DFT results

## neutral H atom interacting with a neutral Mn atom in vacuum, lowest-lying state found, unrestricted orbitals
scalar-relativistic r²SCAN results
mean-square total spin ⟨S²⟩ at a distance of 0.25 Å: 6.02
mean-square total spin ⟨S²⟩ at a distance of 0.3 Å: 6.02
mean-square total spin ⟨S²⟩ at a distance of 0.35 Å: 6.02
mean-square total spin ⟨S²⟩ at a distance of 0.4 Å: 6.02
mean-square total spin ⟨S²⟩ at a distance of 0.45 Å: 6.02
mean-square total spin ⟨S²⟩ at a distance of 0.5 Å: 6.02